Simulation summary

Mg$_{2}$Ir$_{5}$BeB$_{2}$ (#127), DFT-r2SCAN optimised crystal structure | r2SCAN + Boltzmann transport with a constant mean free path (remark: this method missed its lab check; may not be converged; so anisotropic that a polycrystal's value can lie far from the mean) | ordinary R$_{H}$ at 295 K (H ∥ a, low-field limit, negative if electron-like) 2.67 ×10⁻¹⁰ m³/C | ordinary part of the weak-field Hall coefficient at 295 K for H//c (R$_{H}$ < 0 if electron-like) 1.48 ×10⁻¹⁰ m³/C | direction-averaged ordinary low-field Hall coefficient R$_{H}$ at 295 K (negative for electrons) 2.27 ×10⁻¹⁰ m³/C
gaseous FeCp(SiH3)(CO)⁻, doublet, anion of: carbonyl(cyclopentadienyl)(silyl)iron | ωB97X-D3(BJ) | E$_{ZPE}$ 3.178 eV
gas-phase dissociation acnac⁻ → CH3C(O)CHC(CH3)NCH2 + H⁻, parent molecule: the neutral radical of the 4-methylamino-3-penten-2-onato ligand | ωB97M-V//ωB97X-D3(BJ) (remark: not checked against measurements) | 0 K dissociation energy 3.44 eV
second transition state in the aqueous cleavage of the Si-Br bond of SiH3-Br by water (helped by HF), 3 further explicit waters, etchant at 1 mol/L, associative path; at this point: Si-Br breaks and 2 H transfers | ωB97M-V/SMD//B3LYP-D4 | Wiberg bond index of the Si–Br bond to the leaving group 0.29 | q$_{IAO}$(central Si) 0.92 e | IAO charge q(Br) of the leaving atom -0.72 e
Sn-doped rutile TiO$_{2}$ (1 Sn replacing Ti in 8 formula units), (101) epi layer, fully strained to SnO$_{2}$, sp. gr. P1 | r2SCAN+rVV10 (remark: not checked against measurements; for one orientation of the dopants) | ⟨Ti–X⟩ bond length 1.951 Å | shortest Ti–X bond (X = any bonded atom) 1.848 Å | ECN of Ti 5.4 | largest titanium shift from the ideal position 0.23 Å | ⟨Sn–X⟩ bond length 2.069 Å | shortest Sn–X bond (X = any bonded atom) 2.032 Å
H-terminated Si(100)-(2×1) (one H per dimer atom), etch step (*Si)2(*SiH)SiF + HF(g) + H2O(g) → (*Si)(*SiH)SiF2 + *SiH + H2O(g) (HF breaking the Si-Si back bond, with H2O as the proton's relay; biaxially strained by +2%), supercell cross-section 1.23 nm² | rev-vdW-DF2//r2SCAN+rVV10 (remark: r2SCAN+rVV10 missed its lab check on barriers; a higher saddle may lie on the way; the saddle covers only part of the step) | intrinsic activation barrier (referenced to the adsorbed reactants) 1.20 eV | transition-state energy relative to the separated reactants 0.31 eV | E$_{a}$,rev (from adsorbed products) 1.47 eV
bare (111) face of copper, reaction Hf(NMe2)4 → C8H23HfN4* + H* (by C-H scission; Hf(NMe2)4 = tetrakis(dimethylamido)hafnium) at a full inhibitor layer of (dimethylamino)dimethyl(octyl)silane (bound by SiMe2(nOct)(NMe2) → SiC12H28N* + ½ H2; 1.3 per nm²), 1.48 nm² supercell, gas pressure 10 Pa | transition-state theory on optB88-vdW//r2SCAN+rVV10 (remark: not checked against measurements; an unconfirmed saddle; assumes that the H is carried off; the inhibitors move aside, over an unknown barrier; with estimated vibrations) | log10 of net reaction events per site per second at 150 °C, disregarding competing reactions -12.3 | log10 of net reaction events per site per second at 250 °C, disregarding competing reactions -10.9 | log10 of net reaction events per site per second at 350 °C, disregarding competing reactions -9.9
hydroxylated (0001) surface of wurtzite ZnO with 5.6 bridging OH groups per nm², Cl atom (bonded to Mo, and to Zn of the surface; Cl-Mo 2.48 Å, Cl-surface Zn 2.42 Å) of intact adsorbed MoO2Cl2, surface coverage 0.92 nm⁻² | PBEsol ΔSCF on r2SCAN+rVV10 geometries (remark: not checked against measurements; the slab has an unscreened polarization field; partly dissociated, with a bond stretched by over 18%; a bond of the surface opens) | Cl 2p3/2 binding energy shift relative to Cl bonded to Mo in gas-phase MoO$_{2}$Cl$_{2}$ -4.12 eV
a free-standing (001) film of 6 cation layers cut from anatase (I41/amd) TiO2, 2×2 cell, with 3 HCl taken up on each face per 57 Å² cell | r2SCAN+rVV10 (remark: not checked against measurements; sensitive to the arrangement of H) | magnitude of the vacuum potential step across the slab 0.04 eV | ΔIP vs. bare film (bulk VBM reference, mean of both surfaces) 1.22 eV
gas-phase reaction Ta(CH2SiMe3)Cl4 → TaCl4 + CH2SiMe3 | a collision-limit estimate on CCSD(T)//PBE0-D3(BJ) (remark: not checked against measurements) | upper-bound log10 k(p→∞) at 200 °C, with k in s⁻¹ -6.6 | upper-bound log10 k(p→∞) at 300 °C, with k in s⁻¹ -1.8 | upper-bound log10 k(p→∞) at 400 °C, with k in s⁻¹ 1.6
the reaction CH2NH2* → CHNH2* + H* on Al/Sc-terminated Al3Sc(111) | RPBE//rev-vdW-DF2 (remark: not checked against measurements) | reaction energy E$_{rxn}$, non-interacting separate adsorbates -0.07 eV
amorphous In-Ga-Zn oxide (In:Ga:Zn = 3:1:2), Ga atom (bonded to 5 O; 2.43 Å from the defect) at an O vacancy holding two H (charge +2; as one H on metal and a hydroxyl; the missing O was bonded to 2 In and 1 Ga; nearest metals In at 2.1 Å, In at 2.4 Å, Ga at 2.4 Å, Ga at 3.2 Å and Zn at 3.5 Å) | DFT-r2SCAN (remark: such values missed their lab check; a learned potential made the glass) | C_Q(⁷¹Ga) 19.2 MHz | η (EFG) 0.84
amorphous oxide of Ga and Zn in the atomic ratio 2:1, O atom (neighbours Ga at 1.86 Å (which has 4 O), Ga at 1.86 Å (4 O), Ga at 1.99 Å (4 O); 2.73 Å from the defect) at an O vacancy (charge +1; the missing O was bonded to 2 Ga and 1 Zn; nearest metals Zn at 1.6 Å, Ga at 1.7 Å, Ga at 3.1 Å, Ga at 3.3 Å and Ga at 3.3 Å) | LAK on r2SCAN geometries (remark: a learned potential made the glass; this form is never the stable one in HSE06) | integrated s spin density within the atom's PAW sphere 0.012 electrons | p-electron spin moment of the atom within its PAW sphere 0.051 electrons
dissociative electron attachment to gas-phase RhCl2Br yielding Cl⁻ and RhClBr | ωB97M-V//ωB97X-D3(BJ) (remark: not checked against measurements; a ground state's spin is unsure) | thermochemical threshold E$_{th}$(0 K) -1.56 eV
W at the Σ11 (113)[1-10] symmetric tilt grain boundary of fcc Ir, 1 solute atom per 0.86 nm² | DFT-r2SCAN (remark: not checked against measurements) | E(solute at its most stable site on either fracture surface) − E(solute on a substitutional site in bulk Ir) -0.01 eV
gaseous TaCl3(NEtMe)⁻, singlet, anion of: trichloro(ethylmethylamido)tantalum | ωB97X-D3(BJ) (remark: a ground state's spin is unsure) | Ta Hirshfeld charge 0.23 e | Hirshfeld atomic charge of each Cl -0.33 e | Hirshfeld charge on the NEtMe ligand -0.24 e
V_Ni on the Ni–Si-terminated L1_2 Ni$_{3}$Si(110) surface, bulk-terminated, minimum-surface-energy termination | DFT-PBEsol (remark: the same calculation in r2SCAN missed its lab check on pure metals' adatoms) | energy barrier to migration parallel to [001] 1.04 eV | total activation energy of diffusion (E$_{form}$ + E$_{mig}$) in the [001] direction, stoichiometric crystal at 300 °C 1.54 eV
reaction Al(C2H5)2(Cp)* → Al(C2H5)2* + (Cp)* on Al-terminated θ-CuAl2(001) | rev-vdW-DF2 | breaking Al-C bond distance at the TS 2.24 Å | magnitude of the imaginary vibrational wavenumber at the saddle point, slab kept rigid 70 cm-1 | net Bader charge of the adsorbate at the transition state -1.70 e | zero-point energy correction to the forward activation energy -0.02 eV
gas-phase abstraction Pt(MeCp)(CH3)3 + H → Pt(cyclo[C(CH2)CHCHCHCH])(CH3)3 + H2 | transition-state theory with Eckart tunneling on ωB97M-V//ωB97X-D3(BJ) (remark: not checked against measurements) | log10 of the high-pressure-limit rate constant (cm³ molecule⁻¹ s⁻¹) at 100 °C -14.6 | log10 of the high-pressure-limit rate constant (cm³ molecule⁻¹ s⁻¹) at 200 °C -13.8 | log10 of the high-pressure-limit rate constant (cm³ molecule⁻¹ s⁻¹) at 300 °C -13.3 | log10 of the high-pressure-limit rate constant (cm³ molecule⁻¹ s⁻¹) at 400 °C -12.9
TaN (#187), WC-type, uniaxial compression along [10-10], other stress components relaxed | DFT-r2SCAN | strain energy at 12% compressive strain 354.5 meV atom⁻¹ | strain energy at 14% compressive strain 489.0 meV atom⁻¹ | strain energy at 16% compressive strain 642.0 meV atom⁻¹ | strain energy at 16.6% compressive strain 690.4 meV atom⁻¹ | strain energy at 18% compressive strain 804.2 meV atom⁻¹ | strain energy at 20% compressive strain 849.9 meV atom⁻¹
insertion In(CH$_{3}$)$_{3}$(g) + SiH$_{2}$(g) → In(SiH$_{2}$CH$_{3}$)(CH$_{3}$)$_{2}$(g) | ωB97X-D3(BJ) | first reactant's reacting In–C bond length 2.15 Å | In-C Mayer BO (reacting bond, reactant 1) 1.03 | Hirshfeld atomic charge on indium in reactant 1 0.60 e
gas-phase ion-pair formation e⁻ + GeMe3I → GeMe2I⁺ + CH3⁻ + e⁻ | B2GP-PLYP-D3(BJ)//ωB97X-D3(BJ) (remark: not checked against measurements) | thermochemical threshold E$_{th}$(0 K) 10.06 eV
CH$_{3}$CO adsorbed on Ru(0001) already carrying 13.8 O adatoms per square nanometre, cell cross-section 1.02 nm^2 | RPBE//rev-vdW-DF2 (remark: the same calculation in rev-vdW-DF2 missed its lab check on clean surfaces) | energy of formation from CH$_{4}$(g), H$_{2}$O(g) and H$_{2}$(g) 3.99 eV | ΔE$_{ads}$ relative to the clean surface (positive = weaker adsorption) 1.69 eV
gas-phase ligand exchange IrCp(CO)2 + Al(CH3)3 → Ir(CH3)(CO)2 + Al(CH3)2Cp | PW6B95-D3(BJ)//ωB97X-D3(BJ) (remark: not checked against measurements) | 298 K reaction enthalpy 159.5 kJ mol⁻¹
wurtzite Al$_{0.83}$Sc$_{0.17}$N containing 8.33 at.% gallium relative to total cations, fully relaxed Al$_{36}$Sc$_{8}$Ga$_{4}$N$_{48}$ supercell, one special quasi-random structure | DFT-HSE06 (remark: not checked against measurements) | a-axis length 3.186 Å | lattice constant c 5.020 Å
CH$_{3}$ adsorbed on RhAl(110) exposing both Al and Rh atoms | optB88-vdW//rev-vdW-DF2 (remark: the same calculation in rev-vdW-DF2 missed its lab check) | ΔE$_{ads}$ (negative for stable adsorption) -1.83 eV | formation energy relative to CH$_{4}$(g) and H$_{2}$(g) 0.58 eV
the reaction CHCHCH* → C2H2* + CH* on Mo(110) | harmonic transition-state theory on rev-vdW-DF2 (remark: this method missed its lab check on barriers) | lg(k$_{fwd}$/s⁻¹) at 200 °C 11.2 | lg(k$_{fwd}$/s⁻¹) at 300 °C 11.5 | lg(k$_{fwd}$/s⁻¹) at 400 °C 11.7 | log10 k$_{b}$ (s⁻¹ per site, unit coverages) at 300 °C 0.9
Ba$_{3}$Hg$_{10}$In (#71), r2SCAN-relaxed structure, a < b < c | PBEsol + Boltzmann transport with a constant mean free path (remark: not checked against measurements) | orbital magnetoresistance with the field perpendicular to the current (three-axis average, field × mean free path = 100 T nm) 6.1 % | orbital magnetoresistance with the field perpendicular to the current (three-axis average, field × mean free path = 1000 T nm) 130 % | longitudinal orbital magnetoresistance Δρ/ρ at Bℓ = 100 T nm, averaged over three axes 3.3 % | longitudinal orbital magnetoresistance Δρ/ρ at Bℓ = 1000 T nm, averaged over three axes 42 %
wurtzite-structure GaN with 6.25% cation-site occupancy by germanium and 2.08% charge-compensating metal-site vacancies, fully relaxed Ga$_{44}$Ge$_{3}$N$_{48}$ supercell, one special quasi-random structure | DFT-r2SCAN (remark: not checked against measurements) | static dielectric constant perpendicular to c at fixed strain 9.80 | ε$_{zz}$ (static, z ∥ c) at constant strain 10.75
amorphous phase of In-Ga-Zn-O with 4:2:3 cation stoichiometry, 96 O atoms, sample 3, generated by quenching, no defect introduced | r2SCAN with semicore states (remark: such values missed their lab check; a learned potential made the glass) | mean absolute ¹⁷O NQCC (C_Q) over all O nuclei 3.49 MHz | site-averaged magnitude of the ¹⁷O NMR quadrupolar coupling C_Q (46 sites with 3 metal atoms in the first coordination shell) 4.70 MHz | site-averaged magnitude of the ¹⁷O NMR quadrupolar coupling C_Q (50 sites with 4 metal atoms in the first coordination shell) 2.37 MHz
Ge–H bond oxidation in GeH(GeH$_{3}$)F-H (germanium cluster model) by aqueous H$_{2}$O$_{2}$, with 3 extra water molecules treated explicitly, 1 mol L⁻¹ etchant, oxidation via a multistep mechanism | LC-ωPBE-D3(BJ)/SMD//B3LYP-D4 (remark: this method missed its lab check; ωB97M-V's barriers for Ge and SiGe are far above those from measured etch rates) | effective activation Gibbs energy at 25 °C (maximum rise above the lowest preceding minimum, reactants included) 163.8 kJ mol⁻¹ | log10 of the pseudo-first-order Eyring rate constant per bond in s⁻¹ at 25 °C and 1 mol/L etchant -15.9
gas-phase reaction SiMe(OMe)3 + H2O → Si(OH)(OMe)3 + CH4 | transition-state theory on r2SCAN-D4//PBE0-D3(BJ) (remark: not checked against measurements; the barrier from the reactants' complex may be much higher) | log10 of the rate per molecule in s⁻¹ at a co-reactant partial pressure of 100 Pa and 200 °C -15.5 | log10 of the rate per molecule in s⁻¹ at a co-reactant partial pressure of 100 Pa and 300 °C -12.6 | log10 of the rate per molecule in s⁻¹ at a co-reactant partial pressure of 100 Pa and 400 °C -10.5